Simulation summary

At the r2SCAN molecular dynamics level, one impact of a neutral 25 eV Ar atom on fluorinated monoclinic HfO2(-111) at a coverage of 18.3 F nm⁻² (incident along the normal, aimed at a point 0.1 Å from the highest atom, which is F, on a line that passes 0.08 Å from F 1.8 Å above the top and 0.69 Å from Hf at the top, slab at 0 K, depths below the host's highest atom, negative above it) (remark: one trajectory, not a mean) shows a distance of the incident particle from the nearest target atom 97.9 fs into the simulation of 3.26 Å.
At the r2SCAN molecular dynamics level, one impact of a neutral 25 eV He atom on clean W(100) surface (perpendicular impact on a slab at 0 K, lateral offsets of 1.08 Å from an uppermost W and 1.44 Å from W lying 1.5 Å below the top, depth positive below the highest host atom) (remark: one trajectory, not a mean) shows a distance of the incident particle from the nearest target atom 39.8 fs into the simulation of 3.81 Å.
According to r2SCAN molecular dynamics, one impact of a neutral 6.8 eV Xe atom on clean Pt(111) surface (polar angle of incidence 30°, impact parameters of 2.00 Å and 1.15 Å with respect to two first-layer Pt atoms, surface temperature 0 K, depth counted downward from the top host atom) (remark: one trajectory, not a mean) has a distance of the incident particle from the nearest target atom 160.7 fs into the simulation of 2.67 Å, a distance of the incident particle from the nearest target atom 190.7 fs into the simulation of 3.02 Å, a distance of the incident particle from the nearest target atom 220.7 fs into the simulation of 3.44 Å, a distance of the incident particle from the nearest target atom 280.7 fs into the simulation of 4.21 Å and a distance of the incident particle from the nearest target atom 310.7 fs into the simulation of 4.65 Å.
At the r2SCAN molecular dynamics level, one impact of a neutral 50 eV Ar atom on clean Si(100)-p(2×2) with buckled dimers (incident along the normal, aimed at a point 0.1 Å from the middle of the widest gap between the top atoms, on a line that passes 2.00 Å from Si 1.4 Å below the top and 0.10 Å from Si 2.7 Å below the top, slab at 0 K, depths below the host's highest atom, negative above it) (remark: one trajectory, not a mean) shows a distance of the incident particle from the nearest target atom 26.6 fs into the simulation of 1.37 Å, a distance of the incident particle from the nearest target atom 29.8 fs into the simulation of 1.58 Å, a distance of the incident particle from the nearest target atom 177.4 fs into the simulation of 2.69 Å, a distance of the incident particle from the nearest target atom 345.4 fs into the simulation of 2.75 Å, a distance of the incident particle from the nearest target atom 495.4 fs into the simulation of 3.11 Å and a distance of the incident particle from the nearest target atom 609.4 fs into the simulation of 3.82 Å.
At the r2SCAN molecular dynamics level, one impact of a neutral 25 eV Ar atom on clean Cu(111) surface (normal incidence, impact parameters 0.71 and 1.90 Å to two top-layer Cu atoms, slab at 0 K, depth measured from the topmost host atom, positive inward) (remark: one trajectory, not a mean) shows a distance of the incident particle from the nearest target atom 38 fs into the simulation of 1.88 Å, a distance of the incident particle from the nearest target atom 52.6 fs into the simulation of 2.00 Å, a distance of the incident particle from the nearest target atom 67.2 fs into the simulation of 2.53 Å, a distance of the incident particle from the nearest target atom 80.5 fs into the simulation of 3.03 Å, a distance of the incident particle from the nearest target atom 106.3 fs into the simulation of 3.74 Å and a distance of the incident particle from the nearest target atom 119.2 fs into the simulation of 4.20 Å.
According to r2SCAN molecular dynamics, one impact of a neutral 25 eV Ar atom on free sheet of graphene (normal incidence, impact parameters 1.10 and 1.11 Å to two top-layer C atoms, slab at 0 K, depth measured from the topmost host atom, positive inward) (remark: one trajectory, not a mean) has a distance of the incident particle from the nearest target atom 1.2 fs into the simulation of 3.40 Å, a distance of the incident particle from the nearest target atom 7.1 fs into the simulation of 2.80 Å, a distance of the incident particle from the nearest target atom 13.2 fs into the simulation of 2.24 Å, a distance of the incident particle from the nearest target atom 20.2 fs into the simulation of 1.85 Å, a distance of the incident particle from the nearest target atom 22 fs into the simulation of 1.83 Å and a distance of the incident particle from the nearest target atom 48.9 fs into the simulation of 2.91 Å.